Simulation summary

[r2SCAN with independent particles and G0W0's gap, at 589 nm] tribarium silicate (I4/mcm), gap: G0W0, wavelength: 589, thickness: 500: refractive index at 589 nm (for photon energies below the direct gap) = 1.83, birefringence Δn at 589 nm for a photon energy below the direct gap = 0.009
[r2SCAN+rVV10 with independent particles and HSE06's gap, at 589 nm] Pb(OH)2 (Pna21), gap: HSE06, wavelength: 589, thickness: 500: refractive index at 589 nm (for photon energies below the direct gap) = 2.04, birefringence Δn at 589 nm for a photon energy below the direct gap = 0.025
[r2SCAN with independent particles and HSE06's gap, at 589 nm] rubidium indium vanadium oxide Rb₃InV₂O₈ (P3̄m1), gap: HSE06, wavelength: 589, thickness: 500: refractive index at 589 nm (for photon energies below the direct gap) = 1.88, birefringence Δn at 589 nm for a photon energy below the direct gap = 0.052
[r2SCAN+D4 with independent particles and HSE06's gap, at 589 nm] (C4H6O2)(Br2) (P-1), gap: HSE06, wavelength: 589, thickness: 500: refractive index at 589 nm (for photon energies below the direct gap) = 1.95, birefringence Δn at 589 nm for a photon energy below the direct gap = 0.856
[r2SCAN with independent particles and HSE06's gap, at 589 nm] lanthanum copper oxysulfide (P4/nmm), gap: HSE06, wavelength: 589, thickness: 500: refractive index at 589 nm (for photon energies below the direct gap) = 2.60, birefringence Δn at 589 nm for a photon energy below the direct gap = 0.142
[r2SCAN+rVV10 with independent particles and HSE06's gap, at 589 nm] ordered Rb₀.₅Li₀.₅LuS₂ (R3̄m), gap: HSE06, wavelength: 589, thickness: 500: refractive index at 589 nm (for photon energies below the direct gap) = 2.35, birefringence Δn at 589 nm for a photon energy below the direct gap = 0.102
[r2SCAN with independent particles and HSE06's gap, at 589 nm] scheelite-type LiBiF₄, gap: HSE06, wavelength: 589, thickness: 500: refractive index at 589 nm (for photon energies below the direct gap) = 1.71, birefringence Δn at 589 nm for a photon energy below the direct gap = 0.021
[r2SCAN+D3 with independent particles and HSE06's gap, at 589 nm] LuSb₃F₁₂ (Cm), gap: HSE06, wavelength: 589, thickness: 500: refractive index at 589 nm (for photon energies below the direct gap) = 1.70, birefringence Δn at 589 nm for a photon energy below the direct gap = 0.066
[r2SCAN with independent particles and HSE06's gap, at 589 nm] Na₂Si₂S₅ (Cmcm), gap: HSE06, wavelength: 589, thickness: 500: refractive index at 589 nm (for photon energies below the direct gap) = 2.10, birefringence Δn at 589 nm for a photon energy below the direct gap = 0.028
[r2SCAN+rVV10 with independent particles and HSE06's gap, at 589 nm] RbTlSbF₅ (Cm), gap: HSE06, wavelength: 589, thickness: 500: refractive index at 589 nm (for photon energies below the direct gap) = 1.76, birefringence Δn at 589 nm for a photon energy below the direct gap = 0.052
[r2SCAN+D4 with independent particles and HSE06's gap, at 589 nm] C₈H₆O₄S₂ (P1̄), gap: HSE06, wavelength: 589, thickness: 500: refractive index at 589 nm (for photon energies below the direct gap) = 2.04, birefringence Δn at 589 nm for a photon energy below the direct gap = 0.709
[r2SCAN with independent particles and HSE06's gap, at 589 nm] gallium orthotantalate (Cmmm), gap: HSE06, wavelength: 589, thickness: 500: refractive index at 589 nm (for photon energies below the direct gap) = 2.14, birefringence Δn at 589 nm for a photon energy below the direct gap = 0.183
[r2SCAN with independent particles and HSE06's gap, at 589 nm] Li₂SrMg(PO₄)₂ (P3̄), gap: HSE06, wavelength: 589, thickness: 500: refractive index at 589 nm (for photon energies below the direct gap) = 1.65, birefringence Δn at 589 nm for a photon energy below the direct gap = 0.000
[r2SCAN with independent particles and HSE06's gap, at 589 nm] lutetium silver fluoride LuAgF₄ (I4/mcm), gap: HSE06, wavelength: 589, thickness: 500: refractive index at 589 nm (for photon energies below the direct gap) = 1.62, birefringence Δn at 589 nm for a photon energy below the direct gap = 0.007
[r2SCAN+U with independent particles and HSE06's gap, at 589 nm] aluminum chromium oxide Al₃CrO₆ (R3), gap: HSE06, wavelength: 589, thickness: 500: refractive index at 589 nm (for photon energies below the direct gap) = 1.85, birefringence Δn at 589 nm for a photon energy below the direct gap = 0.011
[r2SCAN with independent particles and HSE06's gap, at 589 nm] ordered Cu₃Ta₀.₅Nb₀.₅S₄ (F4̄3m), gap: HSE06, wavelength: 589, thickness: 500: refractive index at 589 nm (for photon energies below the direct gap) = 2.70, birefringence Δn at 589 nm for a photon energy below the direct gap = 0.000